Simulation summary

crystal & space group & case & functional & result \\
\hline
calcium ferrite-type CaAl2O4 & Pnma & - & DD-r2SCANH & computed band gap 8.44 eV \\
ScMg$_2$Rh$_3$ & P$\bar{3}$m1 & - & phonons alone in r2SCAN, at 300 K & mean free path of electrons at 300 K in r2SCAN, with any correction for spin-orbit coupling 24.3 nm; phonon-limited resistivity at 300 K in r2SCAN, with any correction for spin-orbit coupling 4.27 μΩ cm \\
Zr$_4$RhGa & I422 & - & DFT (PBEsol) & resistivity at 300 K 72.1 μΩ cm \\
PbTi$_2$SnO$_6$ & P4/mmm & - & DFT (r2SCAN) & magnetic moment 0.00 μB/atom \\
ordered InAs$_{0.25}$P$_{0.75}$ & I$\bar{4}$2m & - & r2SCAN+rVV10 & computed band gap 0.81 eV \\
(104) Ni$_3$PtAl$_4$ surface & P4/mmm & non-spin-polarized & DFT (r2SCAN) & surface energy 1.55 J/m2 \\
SrLaGa$_3$ & Cmcm & - & DFT (r2SCAN) & formation energy -0.68 eV/atom \\
Ag$_2$ZnGeTe$_4$ & I$\bar{4}$ & - & hybrid DFT (HSE06) & lattice thermal conductivity along a at 300 K by the Boltzmann equation in HSE06 1.63 W/(m K); lattice thermal conductivity along b at 300 K by the Boltzmann equation in HSE06 1.63 W/(m K); lattice thermal conductivity along c at 300 K by the Boltzmann equation in HSE06 1.61 W/(m K); free path beyond which half of the heat is carried at 300 K by the Boltzmann equation in HSE06 88.0 nm; mean lattice thermal conductivity with one isotope of each element at 300 K by the Boltzmann equation in HSE06 1.63 W/(m K); share of the heat-carrying phonons' scattering that is by four-phonon collisions at 300 K by the Boltzmann equation in HSE06 20.5 % \\